Computed values

CuAlSeTe (I212121) by DFT-r2SCAN => cell volume per atom 24.5 Å³ per atom